## rhombohedral GaInSe2 (#160), tellurium on the selenium site (Te_{Se}) (next to 3 In), 1 in every 14 substituted
PBE+D3(BJ) results
substitution energy: 0.6 eV

## tetragonal Ga4Sb3Bi (#115), zinc on the gallium site (Zn_{Ga}) (next to 2 Bi and 2 Sb), 1 in every 16 substituted
PET-OMat-S (machine-learned potential) results
substitution energy: 0.2 eV

## TiMgSnTe4, bismuth on the tin site (Bi_{Sn}) in a sheet, 1 in every 4 substituted
PBE results
substitution energy: 0.5 eV

## In2AlAs3 (I-4m2), Ga substituting for Al, 1 in 5
PBE+D3 results
remark: doubtful: it includes the strain energy of another functional's geometry
substitution energy: 0.3 eV

## hexagonal TaSe2 (tantalum diselenide) (#194), bismuth on the tantalum site (Bi_{Ta}), 1 in every 8 substituted
PBE results
remark: doubtful: it includes the strain energy of another functional's geometry
substitution energy: 3.7 eV

## monoclinic Al3Ga2InP6 (#8), tin on the gallium site (Sn_{Ga}) (site 2 of 2), 1 in every 6 substituted
PBEsol results
remark: doubtful
substitution energy: 1.5 eV

## Ag6InSn (Pmm2), Mg substituting for In, 1 in 4
LDA results
remark: doubtful: it includes the strain energy of another functional's geometry
substitution energy: -0.9 eV

## cubic STO, tantalum on the titanium site (Ta_{Ti}), 1 in every 8 substituted
RPBE results
remark: doubtful: it includes the strain energy of another functional's geometry
substitution energy: 0.4 eV

## tetragonal CdBaAsF (#129), copper on the cadmium site (Cu_{Cd}), 1 in every 8 substituted
LDA results
substitution energy: 0.7 eV

## monoclinic AlGa2In3N6 (#8), silicon on the gallium site (Si_{Ga}) (site 1 of 2), 1 in every 6 substituted
PBEsol results
substitution energy: -0.8 eV

## tetragonal Cu2Sb (dicopper antimonide) (#129), germanium on the antimony site (Ge_{Sb}), 1 in every 8 substituted
r2SCAN+SOC results
remark: doubtful: it includes the strain energy of another functional's geometry
substitution energy: 0.3 eV

## trigonal Rh3Hf3Si2Ge (#143), gallium on the silicon site (Ga_{Si}) (next to 3 Hf and 6 Rh), 1 in every 6 substituted
LDA results
remark: doubtful: it includes the strain energy of another functional's geometry
substitution energy: 0.8 eV

## hexagonal graphite (carbon), substitutional germanium (Ge_{C}) (site 1 of 2), 1 in every 36 substituted
RPBE results
remark: doubtful: it includes the strain energy of another functional's geometry
substitution energy: 5.6 eV

## 4H-SiC (P63mc), Al substituting for Si (site 2 of 2), 1 in 16
PET-MAD-S 1.6 (machine-learned potential) results
substitution energy: 1.2 eV

## trigonal Mo3WS3Se5 (#156), arsenic on the sulfur site (As_{S}) (site 3 of 3), 1 in every 9 substituted
r2SCAN+D3(BJ) results
substitution energy: 1.8 eV

## cubic NiAsSe (#198), tellurium on the selenium site (Te_{Se}), 1 in every 8 substituted
MACE-MPA-0 (machine-learned potential) results
substitution energy: 0.4 eV

## monoclinic PtTiSi2 (#6), gold on the platinum site (Au_{Pt}) (site 2 of 4), 1 in every 8 substituted
PBE results
remark: doubtful: it includes the strain energy of another functional's geometry
substitution energy: 1.3 eV

## Sn2GeSSe5, bismuth on the tin site (Bi_{Sn}) (next to 2 S and 4 Se) in a sheet, 1 in every 6 substituted
PBEsol results
substitution energy: 0.9 eV

## rhombohedral ZrHfCN (#160), molybdenum on the hafnium site (Mo_{Hf}), 1 in every 7 substituted
PBEsol results
substitution energy: 2.6 eV

## trigonal Co3Ti3Ge2Si (#143), lead on the germanium site (Pb_{Ge}) (next to 6 Co and 3 Ti), 1 in every 6 substituted
PBEsol results
substitution energy: 2.3 eV

## Li2ZnSnSe4 (I-4), Cd substituting for Zn, 1 in 4
PBE results
substitution energy: 0.2 eV

## Cd3HgS2Se2 (Pmm2), P substituting for S (next to 2 Cd and 2 Hg), 1 in 8
r²SCAN results
substitution energy: 1.9 eV

## rhombohedral cesium germanium tribromide, aluminum on the germanium site (Al_{Ge}), 1 in every 7 substituted
PBE results
remark: doubtful: it includes the strain energy of another functional's geometry
substitution energy: -0.2 eV

## L12 Cu3Au (#221), mercury on the gold site (Hg_{Au}), 1 in every 8 substituted
PBE results
remark: doubtful
substitution energy: 0.8 eV